Calculated properties

We ran ωB97M-V/SMD//B3LYP-D4 on the first transition state in the aqueous cleavage of the Si-O bond of Si(OH)2-O in the ring Si(OH)2O(SiH2O)4 (a cluster model of SiO2) by OH⁻ (3 further explicit waters, etchant at 1 mol/L, associative path; at this point: Si-O forms and H transfer) and found that its Si-O Wiberg bond order (bond to the leaving group) is 0.68, its intrinsic atomic orbital charge on the central Si is 1.88 e, its intrinsic atomic orbital charge on the leaving O is -1.01 e and its Si-O Wiberg bond order (forming bond) is 0.21.
We ran r2SCAN+rVV10 on (001)-oriented polar orthorhombic Hf0.5Zr0.5O2 (space group Pca2_1) between short-circuited (111)-oriented tungsten electrodes (8 cation planes thick, ordered alloy, bcc W strained to fit the film, abrupt single-domain model, polarization counted from cubic fluorite, planes counted from the interface that the polarization points away from) (remark: not checked against measurements; the electrode is strained by up to 6.7%) and found that its mean cation Bader charge in cation plane 7 is 2.67 e and its mean cation Bader charge in cation plane 8 is 2.32 e.
When a 4-atom Al cluster on monolayer 1T-PtSe2 (lowest form found, unreacted with the surface) is calculated with rev-vdW-DF2 (remark: the same calculation in r2SCAN+rVV10 missed its lab check; rests on an intact structure that is metastable against reacting with the surface), the binding energy per atom against isolated adatoms (positive if bound) is 0.30 eV, the energy to detach one atom as an isolated adatom is 0.66 eV, the energy per atom relative to the bulk metal is 1.01 eV, the binding energy per atom against free atoms (positive if bound) is 2.34 eV and the energy to split into adsorbed clusters of 2 and 2 atoms is 1.06 eV.
We ran vdW-DF2 on Me2AlCl on bare TiN(100) (associative (non-dissociative) adsorption at 0.86 nm⁻²) (remark: the same calculation in r2SCAN+rVV10 missed its lab check) and found that its adsorption energy (against half a free [AlMe2Cl]2 molecule) is -1.11 eV.
When V_O in a-In-Ga-Zn-O (In:Ga:Zn = 5:1:6) (averaged over O sites with 2 In + 2 Zn neighbours) is calculated with r²SCAN (remark: a learned potential made the glass; not checked against measurements), the energy relative to the average O site (charge +2) is -0.10 eV.
We ran RPBE//rev-vdW-DF2 on CHCC adsorbed on Mo(111) (remark: the same calculation in rev-vdW-DF2 missed its lab check) and found that its formation energy (against CH4(g) and H2(g)) is 3.66 eV.
When the reaction Ta-O + HF → Ta-F + H-O of one molecule with one Ta-O bond in a-Ta2O5 (transition state at one 2.01 Å bond chosen for its low TS energy, attacked Ta coordinated by 5 O, leaving O by 3 Ta at 100° and 141° to that bond) is calculated with r2SCAN+rVV10 (remark: a learned potential made the glass; the attacked bond doesn't fully break), the Bader charge of the attacked Ta is 2.96 e, the Bader charge of the leaving O is -1.31 e, the Bader charge of the molecule's F is -0.74 e and the Bader charge of the transferred H is 0.69 e.
We ran harmonic transition-state theory on r2SCAN+rVV10//rev-vdW-DF2 on the reaction cyclo[CH(SiCl2)CHCHCHCH]* → cyclo[CH(SiCl)CHCHCHCH]* + Cl* on Ni/Si-terminated NiSi(010) (axes b < a < c) (remark: the same calculation in rev-vdW-DF2 missed its lab check on barriers; the saddle has no imaginary mode on a rigid slab) and found that its log10 of the forward rate constant in s⁻¹ (200 °C) is 8.6, its log10 of the forward rate constant in s⁻¹ (300 °C) is 9.3, its log10 of the forward rate constant in s⁻¹ (400 °C) is 9.8 and its log10 of the backward rate constant in s⁻¹ (300 °C, per site at unit coverages) is 5.9.
When FC6H4NH2 adsorbed on amorphous Si3N4 with 4.3×10¹⁴ cm⁻² NH2 and 4.3×10¹⁴ cm⁻² NH (A = 1.16 nm² per cell) is calculated with transition-state theory on HSE06-D3(BJ)//r2SCAN+rVV10 (remark: not checked against measurements; one patch of a glass that a learned potential made; the reference surface relaxed to a lower form; the slab has a lower form), the Arrhenius activation energy of molecular desorption (250 °C) is 0.88 eV, the log10 of the rate constant of molecular desorption in s⁻¹ (150 °C) is 7.0, the log10 of the rate constant of molecular desorption in s⁻¹ (250 °C) is 9.1, the log10 of the rate constant of molecular desorption in s⁻¹ (350 °C) is 10.4 and the log10 of the rate constant of molecular desorption in s⁻¹ (450 °C) is 11.4.
When an O atom (bonded to 4 In; 3.07 Å from the defect) at interstitial H (charge -1; as H on metal; nearest metals In at 1.9 Å, In at 2.0 Å, In at 2.2 Å, In at 3.2 Å and Zn at 3.3 Å) in a-InZnO (In:Zn = 5:1) is calculated with LAK on r2SCAN geometries (remark: such values missed their lab check; a learned potential made the glass; usually not the lowest form at this charge), the quadrupole coupling C_Q of ¹⁷O is 3.01 MHz.
We ran RPBE//r2SCAN+rVV10 on the etch step NF3(g) → 2 F (each on 2 Rh) + F (on 3 Rh) + N (on 3 Rh) (NF3 breaking its N-F bond) on clean (111) surface of rhodium (surface area of 0.99 nm² per cell) (remark: not checked against measurements; its electronic state is in doubt; r2SCAN+rVV10's magnetism here may be an artefact) and found that its adsorption energy before reaction (negative if bound) is 0.29 eV and its reaction energy (from the separated reactants to the product) is -4.84 eV.
When H_i-N_i in GaN (ground-state structure at each charge state q) is calculated with HSE (remark: not checked against measurements), the lowest principal value of the elastic dipole (positive if it expands the crystal) (charge +1, Fermi level at the valence band top) is 13.9 eV, the middle principal value of the elastic dipole (positive if it expands the crystal) (charge +1, Fermi level at the valence band top) is 14.3 eV and the highest principal value of the elastic dipole (positive if it expands the crystal) (charge +1, Fermi level at the valence band top) is 24.9 eV.
When 0.5 ML Cu/fcc Cu(110) with random lattice-site occupation (mean of 2 realizations, slab cross-section 108 Å²) is calculated with r2SCAN + Boltzmann transport (remark: this method missed its lab check), the diffuseness 1 - p of electron scattering (share of drift momentum lost, 0 if specular) is 0.329, the added resistivity times thickness per surface of a thick film (averaged over current directions) is 4.33 μΩ cm nm, the added resistivity times thickness per surface of a thick film (current along [1-10]) is 4.15 μΩ cm nm and the added resistivity times thickness per surface of a thick film (current along [001]) is 4.50 μΩ cm nm.
We ran rev-vdW-DF2//r2SCAN+rVV10 on the ligand transfer Cl* + Zn(C2H5)2 → C2H5* + ZnCl(C2H5), which hands C2H5 to a top Co atom (originally bonded to 5 Cl) on CoCl2 surface with (10-14) orientation (surface area of 1.49 nm² per cell) (remark: not checked against measurements; its electronic state is in doubt) and found that its reaction energy (from the separated reactants to the separated products) is -0.22 eV, its reaction energy (from the separated reactants to the adsorbed products, before desorption) is -1.21 eV and its desorption energy of the gaseous product is 1.00 eV.
When an O atom (bonded to 2 In and 1 Ga; 2.78 Å from the defect) at interstitial H (charge -1; as H on metal; nearest metals Zn at 1.8 Å, In at 1.9 Å, In at 2.8 Å, Zn at 3.1 Å and Ga at 3.3 Å) in a-InGaZnO (In:Ga:Zn = 3:1:2) is calculated with LAK on r2SCAN geometries (remark: such values missed their lab check; a learned potential made the glass; usually not the lowest form at this charge), the quadrupole coupling C_Q of ¹⁷O is 4.34 MHz.
We ran ωB97M-V//ωB97X-D3(BJ) on the gas-phase dissociation Nb(NtBu)F3⁻ → Nb(NtBu)F2⁻ + F (remark: not checked against measurements) and found that its dissociation energy at 0 K is 5.74 eV.